Calculated properties

crystal  space group  case  method  remark  result
RuAl  #221  interstitial N-N pair, CsCl structure, 108-atom host supercell  RPBE on rescaled r²SCAN geometries  not checked against measurements  binding energy (of the most stable configuration found, positive if they attract) -0.047 eV
Ru  P63/mmc  Cl-Cl pair (Cl off-centre on a vacant Ru site), 96-site supercell, 2.81 Å apart, on lattice sites 2.65 Å apart, sharing no host neighbours, each Cl beside 4 Ru  r²SCAN  this method missed its lab check on indium's pairs in Cu and Ag; may include binding to the vacancy beside Cl  binding energy (positive if they attract) 1.209 eV